Simulation summary

At the r2SCAN level, tetragonal B1 Ca3 N3 (No. 123) shows a bulk-to-shear modulus ratio of 2.87, a longitudinal sound velocity v<sub>L</sub> of 6.75 km s⁻¹, a transverse speed of sound of 3.29 km s⁻¹, a mean sound speed of 3.70 km s⁻¹, a θ<sub>Debye</sub> of 451 K and a theoretical minimum κ<sub>L</sub> of 1.2 W m⁻¹ K⁻¹.
At the r2SCAN level, rhombohedral Sc1 Zn8 Zr3 (No. 160) (remark: metallic, and in good metals electrons carry most of the heat) shows a bulk-to-shear modulus ratio of 1.57, a longitudinal sound velocity v<sub>L</sub> of 5.31 km s⁻¹, a transverse speed of sound of 3.12 km s⁻¹, a mean sound speed of 3.46 km s⁻¹, a θ<sub>Debye</sub> of 404 K and a theoretical minimum κ<sub>L</sub> of 0.99 W m⁻¹ K⁻¹.